{"compound": "Ge2Sc2Te5", "space_group": "#164", "system": "Hg incorporated on the Sc sublattice, 1 in 8", "method": "SCAN", "remark": "doubtful: it includes the strain energy of another functional's geometry", "substitutional energy [eV]": 3.14}
{"compound": "tetragonal La3Si2", "space_group": "P4/mbm, #127", "system": "Sr(La) center (4-fold site), 1 in 18", "method": "GGA-PBE", "substitutional energy [eV]": 0.29}
{"compound": "MgCdZnO3", "space_group": "P1", "system": "Cl substituting for O (next to 1 Cd and 3 Mg), 1 in 12", "method": "MACE-MPA-0+D3(BJ) (machine-learned potential)", "substitutional energy [eV]": 1.90}
{"compound": "rhombohedral Re3MoS4Te4", "space_group": "R3m, #160", "system": "Br(S) center (next to 3 Re), 1 in 8", "method": "r²SCAN", "substitutional energy [eV]": 1.68}
{"compound": "YRh2Si2", "space_group": "I4/mmm", "system": "Pt substituting for Rh, 1 in 10", "method": "GGA-PBEsol", "substitutional energy [eV]": 0.13}
{"compound": "tetragonal Pt2Ti2SiGe", "space_group": "P-4m2, #115", "system": "Cu(Pt) center, 1 in 8", "method": "r²SCAN", "substitutional energy [eV]": 2.85}
{"compound": "triclinic AlGaIn4P6", "space_group": "P1, #1", "system": "Pb(In) center (site 1 of 4), 1 in 16", "method": "GGA-PBEsol", "remark": "doubtful", "substitutional energy [eV]": 1.54}
{"compound": "Ga2NP", "space_group": "P3m1", "system": "S substituting for P, 1 in 9", "method": "PET-MAD-S 1.6 (machine-learned potential)", "substitutional energy [eV]": -1.00}
{"compound": "BiSb3Se3Te3", "space_group": "Cm", "system": "As substituting for Se (site 2 of 3), 1 in 9", "method": "PET-OMat-S+D3(BJ) (machine-learned potential)", "substitutional energy [eV]": 0.70}
{"compound": "trigonal In4Se3S", "space_group": "P3m1, #156", "system": "Ge(In) center (site 1 of 4), 1 in 16", "method": "MACE-MPA-0 (machine-learned potential)", "remark": "doubtful: it includes the strain energy of another functional's geometry", "substitutional energy [eV]": 0.88}
{"compound": "orthorhombic Ta2AlScO8", "space_group": "Imm2, #44", "system": "N(O) center (site 1 of 4), 1 in 24", "method": "GGA-PBE", "substitutional energy [eV]": 5.22}
{"compound": "monoclinic SnGe2Si2", "space_group": "Cm, #8", "system": "Al(Si) center (site 3 of 4), 1 in 12", "method": "PW91", "remark": "doubtful: it includes the strain energy of another functional's geometry", "substitutional energy [eV]": -0.15}